When the band of the O-H stretch of weakly hydrogen-bonded OH bonded to Si (2 modes per cell) at the reacting site before the step B-O-H* + HfCl4 → B-O-HfCl3* + HCl (earlier: BCl3 binds at O-H and loses Cl as HCl, then H2O replaces the grafted group's Cl with OH, releasing HCl (twice)) on hydroxylated α-cristobalite SiO2(101) (single silanols, 4.9 OH/nm²) (1.6 nm² per periodic cell) is calculated with r²SCAN+rVV10 (remark: such values missed their lab check in r2SCAN+rVV10), the mean harmonic wavenumber weighted by IR intensity is 3749 cm^-1 and the ω_harm (D in place of H) is 2731 cm^-1.
When the band of the bend of CH bonded to two C and two Mo (mixed with the bend of CH bonded to two C and Mo; the 2nd highest in wavenumber of 5 such; 2 modes per cell) at the reacting site after the step C5H5* → C5H4* + H* (earlier: Cp is adsorbed alone) on adsorbate-free Mo(110) (1.1 nm² per periodic cell) is calculated with PBEsol (remark: such values missed their lab check in r2SCAN+rVV10; the product may have lower forms), the mean harmonic wavenumber weighted by IR intensity is 1032 cm^-1.
We ran PBEsol on the band of the bend of CH bonded to two C and Co (mixed with the C-C stretch of CH bonded to two C and Co; the 3rd highest in wavenumber of 6 such; 2 modes per cell) at the reacting site after the step CoCp(CO)2 → Co(C5H5)(CO)* + CO* on adsorbate-free Rh(111) (1.0 nm² per periodic cell) (remark: such values missed their lab check in r2SCAN+rVV10; the product may have lower forms) and found that its mean harmonic wavenumber weighted by IR intensity is 1028 cm^-1.
When the band of the antisymmetric Ru-C stretch of C bonded to O and Ru (mixed with the skeletal bend at C bonded to three C and Ru; the higher in wavenumber of 2 such; one mode per cell) at the reacting site after the step Ru(dmbd)(CO)3 → Ru(dmbd)(CO)2* + CO (dmbd = 2,3-dimethylbutadiene) on hydroxylated α-Al2O3(0001) (15.3 bridging OH/nm²) (1.4 nm² per periodic cell) is calculated with PBEsol (remark: such values missed their lab check in r2SCAN+rVV10; the product may have lower forms), the ω_harm is 496 cm^-1.
We ran rev-vdW-DF2 on the band of the bend of OH bonded to Hf and two La (the highest in wavenumber of 3 such; one mode per cell) at the reacting site after the step O-H* + HfCl4 → O-HfCl3* + HCl on hexagonal La2O3(0001) hydroxylated to 10.0 OH groups per nm² (1.2 nm² per periodic cell) (remark: such values missed their lab check in r2SCAN+rVV10; one of several forms of this termination; the product may have lower forms) and found that its ω_harm is 827 cm^-1.
We ran r²SCAN+rVV10 on the band of the N-H stretch of hydrogen-bonded NH bonded to Ga and Hf (one mode per cell) at the reacting site after the step N-H* + HfCl4 → N-HfCl3* + HCl on NH2/H-terminated GaN(10-10) (one NH2 on each surface Ga, one H on each surface N) (1.0 nm² per periodic cell) (remark: the product may have lower forms) and found that its ω_harm is 3248 cm^-1 and its ω_harm (D in place of H) is 2376 cm^-1.
When Cl on O's site next to interstitial H in monoclinic ZrO2 [P21/c] (charge -1, at a 3-fold site of O, C1 symmetry, local vibrational mode: the highest of 3) is calculated with RPBE at r²SCAN's lattice, the harmonic frequency calculated in the 72-atom host supercell with one k-point is 1527 cm^-1.
We ran rev-vdW-DF2 on the band of the rock of GeH3 bonded to Ge (2 modes per cell) at the reacting site after the step Ge2H6(g) → GeH3* + GeH3* (at two bonded surface atoms (bare Si and bare Ge)) on otherwise hydrogen-terminated Si(110) surface (1.3 nm² per periodic cell) (remark: the product may have lower forms) and found that its mean harmonic wavenumber weighted by IR intensity is 446 cm^-1.
We ran rev-vdW-DF2 on the band of the Mo-O stretch of O bonded to Mo (one mode per cell) at the reacting site after the step N-H* + MoO2Cl2 → N-MoO2Cl* + HCl on aminated m-HfO2(001) carrying 3.8 μ2-NH2 and 3.8 μ2-OH per nm² (1.1 nm² per periodic cell) (remark: such values missed their lab check in r2SCAN+rVV10; the product may have lower forms) and found that its ω_harm is 983 cm^-1.
We ran PBEsol at r²SCAN's lattice on an O-for-C substitution neighboring a Ti-for-Si substitution (OC–TiSi) in 4H-SiC [P63mc] (4H polytype, charge -1, Cs symmetry, local vibrational mode: the only one, in a phonon gap) (remark: its lab check passed, but had no case like this) and found that its harmonic vibrational wavenumber is 625 cm^-1.
We ran r2SCAN on Ga on As's site next to O on As's site in zinc-blende GaAs [F-43m] (charge +1, C1 symmetry, local vibrational mode: the 2nd highest of 2) (remark: the ground state's spin is unsure; a nearby empty level may soften the modes too much; the cell may be too small) and found that its harmonic vibrational wavenumber is 408 cm^-1, its harmonic frequency calculated in the 64-atom host supercell with one k-point is 407 cm^-1 and its harmonic frequency ω with the defect oxygen atom labeled as ¹⁸O instead of ¹⁶O is 386 cm^-1.
When a loss peak (mostly the O-H stretch of OH bonded to Ga and In) in the infrared difference spectrum (after less before, reacting groups only, field normal to the surface, 20 cm-1 line width) of the step O-H* + ZnEt2 → O-ZnEt* + C2H6 on amorphous InGaZnO4 surface with 6.9 OH groups per nm² (1.2 nm² per periodic cell) is calculated with r²SCAN+rVV10 (remark: such values missed their lab check in r2SCAN+rVV10; one small patch, and a learned potential made the glass; noisy force constants; the product may have lower forms), the ω_harm is 3804 cm^-1.